With PBE, we obtain for Ag₆I₂STe (C2) an average electron effective mass of 0.09 m_0.
Calculations on BCoPd (Fmmm) with PBE yield a magnetic moment per atom of 0.31 Bohr magnetons per atom.
With rev-vdW-DF2, we obtain for Ag₂IPPb (P3m1) a hole effective mass (harmonic mean over directions) of 0.333 m_0, a modulus of rigidity (Hill average) of 15.55 GPa, an isotropic Young's modulus in the Voigt–Reuss–Hill (VRH) scheme of 41.44 GPa, a stiffness matrix element C11 of 67.60 GPa and a stiffness matrix element C12 of 31.61 GPa.
Calculations on NbO₆Pb₂Zr (P4/mmm) with PBEsol yield a lattice parameter along the a axis of 5.786 angstrom, a unit-cell edge length c of 4.094 angstrom, a crystallographic density D_x of 8.416 g cm⁻³, an average nearest-neighbor distance of 2.191 angstrom, a shortest center-to-vertex distance in the Pb coordination polyhedron of 2.893 angstrom and a largest Pb–ligand distance in the first coordination shell of 2.894 angstrom.
Calculations on O₇Rb₃Si₂V (Cmcm) with PBE+U yield a lattice parameter along the a axis of 5.723 angstrom, a lattice parameter b of 9.860 angstrom and a unit-cell edge length c of 13.64 angstrom.
Calculations on AlInO₃ (R-3c) with r2SCAN yield a hole effective mass (harmonic mean over directions) of 5.658 m_0.
With PBEsol, we obtain for antifluorite potassium hexachlorostannate a calculated E_gap of 2.36 eV.
With MACE-MPA-0+D3(BJ) (machine-learned potential), we obtain for BeCd₂HgS₄ (Pmm2) a ΔH_f of -0.63 eV/atom.
Calculations on La₃NbO₇ (Cmcm) with AM05 (remark: doubtful: it includes the strain energy of another functional's geometry) yield a ΔH_f of -3.26 eV/atom.
Calculations on WTiSi2 (P-6m2) with PW91 yield a ΔH_f of -0.25 eV/atom.
With r2SCAN, we obtain for Ag2CuSn (P3m1) (at 5 GPa) a lattice parameter along the a axis of 3.008 angstrom, a unit-cell edge length c of 8.790 angstrom, a crystallographic density D_x of 9.597 g cm⁻³, an average nearest-neighbor distance of 2.712 angstrom, a shortest center-to-vertex distance in the Sn coordination polyhedron of 2.717 angstrom and a largest Sn–ligand distance in the first coordination shell of 3.008 angstrom.
Calculations on strontium oxide (SrO) (P6₃/mmc) (starting from the wurtzite structure) with PBE+D3 yield an energy relative to the rock-salt phase of 80.11 meV per atom.